DFT results

According to HSEsol, Li2CdI4 (I-42m) has a V/N of 36.2 Å³/atom.
According to r2SCAN+U, Fe₂VO₅F (Pmn2₁) has a V/N of 10.4 Å³/atom.
According to r2SCAN, BaSr₂UO₆ (Pc) has a magnetic moment per atom of 0.00 μB per atom.
According to r2SCAN, with faces that a learned potential relaxed and DFT didn't, Li₃BN₂ (C2/m) (face: (0 1 0)) has an energy of formation of a 5 nm nanocrystal based on surface slabs optimised with an ML potential instead of DFT of -0.880 eV atom⁻¹.
According to PBE, V₃MoSiB₄ (Pmmn) has a V/N of 9.7 Å³/atom.
At the r2SCAN level, K2IrBr6 (P4/mnc) shows a V/N of 30.5 Å³/atom.
According to r2SCAN, NaMn₂HO₂ (Cc) has a magnetic moment per atom of 0.00 μB per atom.
According to r2SCAN, NiHg (Pm3̄m) has a computed energy gap of 0.00 eV.
According to r2SCAN+rVV10, Mn₄F₁₅ (C2) has a ρ of 3.76 g/cc, an energy relative to competing phases of 36 meV atom⁻¹ and an atomization energy per atom of 4.05 eV atom⁻¹.
At the PBE level, CaHfO₃ (R3̄) shows an E_f of -3.32 eV atom⁻¹. Experimentally, CaHfO3 (Pnma) has a formation enthalpy of -425.1 kcal/mol (298 K).
According to r2SCAN+U, CrWF6 (C2/m) has an E_f of -2.76 eV atom⁻¹.
At the r2SCAN level, CaSc₂O₄ (Fd3̄m) (spin-restricted) shows an E_f of -3.67 eV atom⁻¹.